## wurtzite CGe
GFN1-xTB (tight binding) results
computed E_g: 2.98 eV

## rock-salt CSi [Fm-3m]
PBE results
remark: doubtful: it includes the strain energy of another functional's geometry
ΔH_f: 0.42 eV atom⁻¹
lab value: CSi (phase not stated): formation enthalpy -65.3 kJ/mol, or -0.338 eV/atom (298 K, marked uncertain)

## AgPd2Ru [Fm-3m]
LDA results
net spin moment: 0.54 μB per atom

## Al3As2Ga3N4 [Amm2], at 5 GPa
PBEsol results
cell volume per atom: 14.0 Å^3/atom